At the PBEsol level, delta-WN (P-6m2) (+3.6% shear strain between [11-20] and [0001]) shows an average nearest-neighbour interatomic distance of 2.152 Å, a shortest center-to-vertex distance in the N coordination polyhedron of 2.152 Å and a longest center-to-vertex distance in the N coordination polyhedron of 2.220 Å.
At the PBEsol level, Mg4SSeTe2 (P-42m) (+1% biaxial (001) strain at constant perpendicular cell length) shows an average nearest-neighbour interatomic distance of 2.591 Å, a shortest center-to-vertex distance in the Mg coordination polyhedron of 2.514 Å and a longest center-to-vertex distance in the Mg coordination polyhedron of 2.770 Å.
At the PBE level, MgMn5S3Se3 (P3m1) (on the lattice of MgCd5S3Se3) shows an average nearest-neighbour interatomic distance of 2.579 Å and a ⟨dNN⟩ (Mn site, 4-fold coordination) of 2.618 Å.
At the PBEsol level, Ni3Cu3Sn2 (Pm) (uniaxially strained by +1.5% along [001], zero transverse strain) shows an average nearest-neighbour interatomic distance of 2.550 Å, a shortest center-to-vertex distance in the Ni coordination polyhedron of 2.541 Å and a longest center-to-vertex distance in the Ni coordination polyhedron of 2.849 Å.
According to r2SCAN, a 2D sheet of CaCl2 (-1.2% in-plane biaxial strain) has an average nearest-neighbour interatomic distance of 2.741 Å, a geometric thickness (center to center of the outermost atoms) of 2.862 Å, a shortest center-to-vertex distance in the Ca coordination polyhedron of 2.741 Å and a longest center-to-vertex distance in the Ca coordination polyhedron of 2.741 Å.
At the PBEsol level, a 2D sheet of In2TeSe (in-plane uniaxial ε = -2%, ⊥ shortest lattice translation) shows an average nearest-neighbour interatomic distance of 2.721 Å, a geometric thickness (center to center of the outermost atoms) of 5.466 Å, a shortest center-to-vertex distance in the Te coordination polyhedron of 2.795 Å, a longest center-to-vertex distance in the Te coordination polyhedron of 2.801 Å and an in-plane transverse strain of 0.583 %.
According to PBEsol, LiWO3 (R-3c) (on the lattice of LiOsO3) has an average nearest-neighbour interatomic distance of 1.927 Å and a ⟨dNN⟩ (W site, 6-fold coordination) of 1.923 Å.
According to PBEsol, Fe2PtNi (Cmmm) (-3% biaxial strain in the (010) plane, other dimensions held) has an average nearest-neighbour interatomic distance of 2.491 Å, a shortest center-to-vertex distance in the Fe coordination polyhedron of 2.491 Å and a longest center-to-vertex distance in the Fe coordination polyhedron of 2.553 Å.